First-principles data

formula; symmetry; theory; magnetic moment [μB/atom]
orthorhombic Cr4Cu3Se8; Imm2; r2SCAN meta-GGA; 0.74
orthorhombic AgPd14Rh; Amm2; r2SCAN meta-GGA; 0.43